Simulation summary

Q: What does rev-vdW-DF2 give for the reaction TiCpCl* → Ti(Cp)* + Cl* on Si/Ti-terminated Ti5Si3(0001) (remark: the program warned about an electronic state)?
A: The Ti–Cl distance in the transition state, breaking bond is 2.80 Å, the rigid-slab imaginary frequency at the first-order saddle point, given as a positive number is 34 cm⁻¹, the net charge on the adsorbate at the saddle point (Bader partitioning) is 0.01 e and the E_ZPE(TS) − E_ZPE(IS) is 0.09 eV.

Task: estimate the r²SCAN+rVV10 result for the ligand transfer F* + SiHCl(CH3)2 → Cl* + SiHF(CH3)2, which hands Cl to a top Ga atom (originally bonded to 6 F) on GaF₃(01-12) surface at a six-coordinate site (periodic surface cell, 2.01 nm² in area) (remark: this method missed its lab check on barriers; a lower path may exist; a more strongly bound state lies off this path).
Answer: largest cumulative energy rise from any state to a later one on the reaction and desorption pathway 1.35 eV

Task: estimate the HSE06-D3(BJ)//r²SCAN+rVV10 with a ωB97M-V cluster correction result for the reaction SnCl2(g) → SnCl2* (addition to dangling bonds; the Sn atom bridges the two sites) at the two atoms of one dimer (bare Ge and bare Ge) on otherwise H-covered Ge(001) with a (2×1) reconstruction (slab model with a 2.56 nm² lateral cell) (remark: r2SCAN+rVV10 missed its lab check on barriers; a barrierless path may exist; a lower path may exist).
Answer: activation barrier from the adsorbed state 1.08 eV, ETS relative to separated reactants -0.86 eV and reverse activation energy 0.23 eV

Q: What does G0W0@ωB97X-D3(BJ)//ωB97X-D3(BJ) give for gaseous MoHCl (name: chlorohydridomolybdenum) (remark: not checked against measurements)?
A: The binding energy of occupied level 1, counted from the highest, with levels of like energy grouped is 8.8 eV, the binding energy of occupied level 2, counted from the highest, with levels of like energy grouped is 8.8 eV, the binding energy of occupied level 3, counted from the highest, with levels of like energy grouped is 9.2 eV, the binding energy of occupied level 4, counted from the highest, with levels of like energy grouped is 9.5 eV, the binding energy of occupied level 5, counted from the highest, with levels of like energy grouped is 10.9 eV and the binding energy of occupied level 6, counted from the highest, with levels of like energy grouped is 11.3 eV.

Task: estimate the one-shot HSE06 on r²SCAN+rVV10 orbitals and geometries result for a substrate-free HfO₂ film with a thickness of 8 cation layers, cut parallel to the (101) plane of the polar Pca21 crystal (polarization along c, HCl adsorbed on both sides, 3 per side per 36 Å² surface cell) (remark: this method missed its lab check; it may have no barrier to the lower form; sensitive to the arrangement of H; only metastable; the k-mesh can miss a band edge).
Answer: ionization energy (IE) from the bulk VBM at the face with positive polarization charge 9.30 eV and IP (bulk VBM, P⁻ surface) 9.89 eV

Task: estimate the rev-vdW-DF2//r²SCAN+rVV10 result for the reaction O-H* + Sn(OMe)4 → O-Sn(OMe)3* + MeOH (first ligand exchange) on hydroxylated β-Ga₂O₃(010) surface (5.8 terminal OH nm⁻², 5.8 bridging OH nm⁻²) (slab model with a 1.37 nm² lateral cell) (remark: r2SCAN+rVV10 missed its lab check on barriers; a higher saddle may lie on the way; other bonds change too; the path ends above the lowest product, and the step's own rise may be far lower).
Answer: max(Ej − Ei) over all states i and later states j of the reaction path, including the desorbed state 2.55 eV

Task: estimate the r²SCAN-D4/SMD//B3LYP-D4 result for wet-etch cleavage of the Si-C bond of Si(OH)₃-CH₂F by F⁻ in water (cluster stand-in for an as-deposited or plasma-exposed low-k film) (plus 3 explicit H2O, etchant conc. 1 M, proceeding associatively) (remark: this method missed its lab check).
Answer: reactant-complex free energy at 25 °C, referenced to the free reactants -0.5 kJ mol⁻¹, G_rel of the 1st TS (forming Si–F bond, 25 °C, zero at separated reactants) 26.1 kJ mol⁻¹, relative Gibbs energy of the intermediate adduct (25 °C, separated reactants taken as zero) 17.3 kJ mol⁻¹, free energy of the second transition state (Si–C bond breaking and hydrogen transfer) relative to the isolated reactants at 25 °C 121.1 kJ mol⁻¹ and G_rel of the product complex (25 °C, reference: infinitely separated reactants) -88.6 kJ mol⁻¹

Q: What does optB88-vdW on rev-vdW-DF2 geometries give for an ordered monolayer of C6H6O (R-OH → RO* + ½ H2, R = phenyl) on adsorbate-free Al(111) surface (remark: not checked against measurements; a thicker slab binds a little more weakly; a small difference, which magnifies errors)?
A: The differential reaction energy per molecule from 3.63 to 4.15 molecules/nm² (negative = favorable) is -1.8 eV and the differential reaction energy per molecule from 4.15 to 4.84 molecules/nm² (negative = favorable) is -2.1 eV.

Task: estimate the harmonic transition-state theory on rev-vdW-DF2 result for the dissociation of adsorbed Si₃H₈ into adsorbed SiH₃SiH₂SiH₂ and adsorbed H on the Si-terminated (011) surface of PtSi (b < a < c setting) precovered with 6.3 Cl per nm² (slab area 1.58 × 10⁻¹⁴ cm² per cell) (remark: this method missed its lab check on clean surfaces' barriers; the surface itself rearranges).
Answer: log10 k_fwd (s⁻¹) at 200 °C 2.1, log10 k_fwd (s⁻¹) at 300 °C 3.6, log10 k_fwd (s⁻¹) at 400 °C 4.6, log10(k_rev/s⁻¹) at 300 °C, per site at unit coverages 6.7 and log10 of the unblocked reaction probability per gas-surface encounter at 300 °C (no blocking by the layer) -10.1

Task: estimate the PBE0-D3(BJ)/SMD//B3LYP-D4 result for the aqueous reaction H3PO4 + Ga(OH)2(NHGaCl2(H2O))(H2O) → P(O)(OH)2(OGaCl2(H2O)) + Ga(OH)2(NH2)(H2O) (undissociated molecules at 1 mol/L in pure water, no explicit solvent) (remark: checked against only a few measurements).
Answer: ΔG_rxn at 25 °C -27.1 kJ mol⁻¹

Task: estimate the HSE06 on r²SCAN geometries (VASP) result for Te_N at the (111) intrinsic stacking fault in AlN (space group F-43m) (charge q = +1, vs. the same site in the bulk on the polar fault's lower-energy side) (remark: not checked against measurements; uncertain by about 0.02 eV from the potential step across the fault).
Answer: relative energy of the site in a hexagonally stacked layer 0.3 Å from the fault centre towards the anion-terminated face 0.621 eV, site energy at 2.2 Å from the fault center toward the cation face (hexagonal stacking) 0.089 eV and E_seg (cubic stacking, 4.7 Å from the fault midplane toward the cation face) -0.246 eV

Task: estimate the r²SCAN+rVV10//rev-vdW-DF2 result for Ta(CH₃)₃Cl₂(ads) → Ta(CH₃)₂Cl₂(ads) + CH₃(ads) on TaSi₂(10-12) (Si termination, Si precoverage 11.8 nm⁻²) (slab area 1.53 × 10⁻¹⁴ cm² per cell) (remark: the same calculation in rev-vdW-DF2 missed its lab check on clean surfaces' barriers; the surface itself rearranges; no saddle, as the path falls straight to the products; further bonds break past the saddle; the top lies below the separated reactants or products).
Answer: peak energy of the proposed reaction pathway with respect to the adsorbed reactant -0.35 eV and E_max of the proposed path vs. gas-phase reactant -1.08 eV

Q: What does DFT (r2SCAN) give for Cd on Cu's site in CuAl2 (space group I4/mcm) (rich limits set by the pure elements or spontaneous vacancies, ignoring other compounds) (remark: not checked against measurements)?
A: The solution energy of Cd under Cu-rich conditions, relative to bulk Cd is 1.86 eV and the solution energy of Cd under Al-rich conditions, relative to bulk Cd is 1.38 eV.

Task: estimate the rev-vdW-DF2 result for SiH₃N(CH₃)₂/CoSi(100) (Co/Si termination, Cp precoverage 1.9 nm⁻²) (slab area 1.56 × 10⁻¹⁴ cm² per cell) (remark: this method missed its lab check on clean surfaces; it may split as it lands; an adsorbed state may be short-lived; the clean surface's cell may differ in width).
Answer: shift in adsorption energy vs. the clean surface (positive if weaker) 0.17 eV

Q: What does DD-PBE0 on HSE06 geometries give for a defect pair of a Se substitutional and a Zn substitutional in Si (charge +1, spin 1/2, about Cs symmetry, nucleus: Si with 3 Si at 2.32 to 2.35 Å and 1 Zn at 2.40 Å, with the most spin, mean of 2 alike) (remark: probably depends on the cell's size)?
A: The spin density integrated over the atom's Voronoi cell is 0.120 electrons.

Task: estimate the DFT (PBEsol) result for the band of the C-H stretch of CH bonded to two C and Hf (5 modes per cell) at the reacting site after the step O-H* + (O)2Hf(C5H5)(NMe2)* → (O)3Hf(C5H5)* + HNMe2 (earlier: HfCp(NMe2)3 binds at O-H and loses NMe2 as HNMe2, then the grafted group loses NMe2 as HNMe2 to another O-H) on amorphous SiO2 with 4.1 OH per nm² (1.5 nm² cell) (remark: not checked against measurements; one small patch, and a learned potential made the glass; the product may have lower forms).
Answer: IR intensity per cell with the field normal to the surface 0.6 km/mol

Q: What does harmonic transition-state theory on RPBE//rev-vdW-DF2 give for the reaction Zr(CH3)2(Cp)* → Zr(CH3)2* + (Cp)* on Al-terminated D023-ZrAl3(110) (remark: a much lower path may exist; DFT didn't follow the whole path)?
A: The log10 k_fwd (s⁻¹) at 200 °C is -4.6, the log10 k_fwd (s⁻¹) at 300 °C is -1.4, the log10 k_fwd (s⁻¹) at 400 °C is 0.9 and the log10(k_rev/s⁻¹) at 300 °C, per site at unit coverages is 2.2.

Q: What does rev-vdW-DF2 give for the band of the antisymmetric deformation of CH3 bonded to two Rh (the higher in wavenumber of 2 such; one mode per cell) at the reacting site after the step OMe* → O* + CH3* (earlier: OMe is adsorbed alone) on bare Rh(111) (1.0 nm² cell) (remark: not checked against measurements; the product may have lower forms)?
A: The IR intensity per cell with the field normal to the surface is 0.0 km/mol.

Task: estimate the HSE06//r²SCAN+rVV10 result for fluorinated MgO(111) (13.1 nm⁻² bridging F) after adsorption of 8.7 nm⁻² HF (periodic surface cell, 0.92 nm² in area) (remark: a rebuilt layer, which a real surface needn't reach).
Answer: change in vacuum level on surface modification, aligned to the potential in the slab interior -1.45 eV

Q: What does PBEsol + SOC + Landauer transport give for Mo impurity at the bcc W Σ5 (310)[001] symmetric tilt GB (occupying W lattice sites, 3.15 solutes per nm²) (remark: the same calculation in r2SCAN missed its lab check on pure metals' clean boundaries; may not be converged)?
A: The solute-induced increase in specific grain boundary resistance is -0.060 fΩ m², the area-specific resistance is 1.18 fΩ m², the ⟨R⟩, average electron reflection probability is 48.7 % and the Landauer G/A is 0.4136 ×10¹⁵ S/m².

Q: What does binary-encounter-Bethe (BEB) theory on Hartree-Fock orbitals with an ωB97M-V threshold give for gaseous InHMe (name: hydrido(methyl)indium) (remark: this method missed its lab check)?
A: The maximum total electron-impact ionization cross section is 7.99 Å².

Task: estimate the DFT (r2SCAN) result for a Zn atom (bonded to 4 O at 1.93 to 2.12 Å) in amorphous 1:2:1 indium-gallium-zinc oxide (defect-free, melt-quenched sample 6) (remark: such values missed their lab check; a learned potential made the glass).
Answer: electric quadrupole interaction constant C_Q(⁶⁷Zn) 41.3 MHz and EFG asymmetry parameter η 0.41

Task: estimate the hybrid DFT (HSE06) result for interstitial Pt in GaN (charge +3, spin 1/2, about C1 symmetry, nucleus: Ga with 4 N at 1.89 to 1.99 Å and 1 Ga at 2.73 Å, 3.94 Å from the atom with the most spin) (remark: this charge is never the stable one; the isotropic part lacks core polarization).
Answer: ⁶⁹Ga principal hyperfine coupling constant (smallest in magnitude) 1.33 MHz, gallium-69 hyperfine parameter along the principal axis of second-strongest coupling 2.17 MHz and ⁶⁹Ga A-tensor eigenvalue of largest magnitude 23.7 MHz

Q: What does LAK on r²SCAN geometries give for a Ga atom (bonded to 5 O; 3.68 Å from the defect) at an O vacancy (charge 0; the missing O was bonded to 2 Ga and 1 Zn; nearest metals Ga at 1.4 Å, Zn at 1.7 Å, Ga at 1.8 Å, Zn at 3.3 Å and Ga at 3.5 Å) in gallium zinc oxide (amorphous, 2 Ga per 1 Zn) (remark: such values missed their lab check; a learned potential made the glass)?
A: The NQCC C_Q for Ga-71 is -9.9 MHz.

Q: What does r²SCAN+rVV10 give for perovskite (BaTiO₃)_8 containing 1 Ti-site Ta and 1 O-site N (lowest-energy configuration found, zero stress, space group Cm, pseudocubic axes with a ≤ b ≤ c) (remark: not checked against measurements; includes local shifts around the defects)?
A: The average polar shift of Ti in the a direction is 0.090 Å, the b component of the average Ti polar displacement is 0.090 Å and the average polar shift of Ti in the c direction is 0.127 Å.

Q: What does hybrid DFT (HSE06) give for Co incorporated on the Hf sublattice in zircon-type HfSiO₄ (charge +1, spin 3, about C1 symmetry, nucleus: O with 1 Si at 1.63 Å, 1 Co at 1.97 Å and 1 Hf at 2.25 Å, 1.97 Å from the atom with the most spin) (remark: a lower, rearranged state exists; the ground state is unsure)?
A: The isotropic hyperfine interaction with the oxygen-17 nucleus is -12.8 MHz, the electron–nuclear dipolar coupling constant T for ¹⁷O (A∥ = A_iso + 2T) is 2.01 MHz, the spin density integrated over the atom's Voronoi cell is 0.120 electrons, the Ns↑ − Ns↓ in the atom's PAW sphere is 0.010 electrons and the integrated p spin density inside the atomic PAW sphere is 0.102 electrons.

Task: estimate the r²SCAN+rVV10 result for a surface Co atom (bonded to 9 Co, and to Cl of the adsorbate; level with the adsorbate-free surface's top heavy atom; one of 9 alike) beside the adsorbed product of the step MoCl3* → MoCl2* + Cl* (earlier: MoCl5 dissociates at its bond to Cl, then the fragment gives Cl to the face) on bare Co(0001) slab (adsorbate coverage of 1.19 per nm²) (remark: the product may have lower forms).
Answer: Co-Co bond length (min) 2.40 Å, maximum Co–Co bond length 2.52 Å and substrate–adsorbate bond distance d(Co–Cl) 2.34 Å

Task: estimate the hybrid DFT (HSE06) result for an O atom (bonded to 1 Si at 1.54 Å and 1 Ga at 1.85 Å with an angle of 155°; 2.6 Å from the defect's centre; 1.0 Å into the amorphous SiO2 from the interface at the Ga face (0001) of GaN) at an O vacancy (charge +2; 0.7 Å into the amorphous SiO2 from the interface at the Ga face (0001) of GaN) in a stack of SiO2 on the polar faces of GaN (remark: one small model of the interface).
Answer: q_O (IAO, ground state) -0.84 e

Q: What does HSE06 on r²SCAN geometries give for an O atom (bonded to 1 Ga and 2 Zn; to 1 In, 1 Ga and 1 Zn without the defect; 2.59 Å from the defect) at an O vacancy (charge +2; the missing O was bonded to 1 In and 3 Zn; nearest metals Zn at 2.0 Å, Zn at 2.0 Å, In at 2.4 Å, Zn at 2.5 Å and Zn at 2.9 Å) in amorphous In-Ga-Zn oxide (In:Ga:Zn = 1:3:6) (remark: such values missed their lab check; a learned potential made the glass)?
A: The ¹⁷O NMR quadrupolar coupling parameter C_Q is 4.05 MHz.

Q: What does DFT (r2SCAN) give for a defect pair of C incorporated on the O sublattice and Ti incorporated on the Zr sublattice in baddeleyite (ZrO₂) (q = +2, 3-fold coordinated O site, host O–Zr bond lengths 2.05–2.16 Å) (remark: such values missed their lab check)?
A: The oxygen 1s initial-state core-level shift (CLS) in binding energy with respect to the pristine crystal, for the one atom with the lower value among 2 inequivalent types 3.3 Å from the center of the defect is 0.29 eV, the initial-state O 1s core-level binding energy shift relative to the pristine crystal for an atom 3.3 Å from the defect center (higher value of 2 inequivalent site types at that distance) is 0.40 eV, the oxygen 1s initial-state core-level shift (CLS) in binding energy with respect to the pristine crystal, for the one atom with the lower value among 2 inequivalent types 3.4 Å from the center of the defect is 0.34 eV, the initial-state O 1s core-level binding energy shift relative to the pristine crystal for an atom 3.4 Å from the defect center (higher value of 2 inequivalent site types at that distance) is 0.43 eV, the O 1s EB(defective) − EB(pristine) in the initial-state picture for an atom 3.5 Å from the defect centre is 0.34 eV and the O 1s EB(defective) − EB(pristine) in the initial-state picture for an atom 4.2 Å from the defect centre is 0.61 eV.

Task: estimate the PBEsol ΔSCF on r²SCAN+rVV10 geometries result for a Pt atom (bonded to 5 C, and to N of the surface) of intact adsorbed Pt(MeCp)Me3 on β-Si₃N₄ (0001) surface without adsorbates (adsorbate coverage of 0.67 per nm²) (remark: not checked against measurements; the surface is metastable, as it has a lower form; partly dissociated, with a bond stretched by over 18%; at best metastable, as a reacted form is lower; less sure for a transition metal in a compound).
Answer: core-level Pt 4f7/2 binding-energy shift (relative to Pt bonded to 8 C in gaseous Pt(MeCp)Me3) 0.55 eV

Task: estimate the HISS result for La on Zr's site next to a vacancy of O in HfZrO4 (space group Pc) (on the O site with 1 Hf + 2 Zr neighbours at a mean 2.11 Å, net spin 0 μB at charge +1 and 1 μB at charge 0).
Answer: ΔQ (+1/0) 2.97 amu^½ Å and largest atomic displacement between the +1 and 0 charge states 0.29 Å